DFT results

amorphous SiO₂ film surface with an areal OH density of 4.1/nm², reaction O-H* + Mo(cht)(CO)3 → O-Mo(CO)3(cht·H)* (Mo(cht)(CO)3 = tricarbonyl(cycloheptatriene)molybdenum) at a full inhibitor layer of bis(dimethylamino)dimethylsilane (bound by SiMe2(NMe2)2 + H* → SiC4H12N* + C2H7N; 2.1 per nm²), 1.45 nm² cell by optB88-vdW//r2SCAN+rVV10 (remark: not checked against measurements; one patch of a glass that a learned potential made; the slab has a lower form) => saddle-point energy relative to the isolated reactants 0.66 eV, ΔE‡ (from the adsorbed state) 1.75 eV, transition-state energy difference between the inhibited and uninhibited surfaces (inhibited − uninhibited, each at its best site) 0.92 eV, energy of the adsorbed products relative to the separated reactants 0.02 eV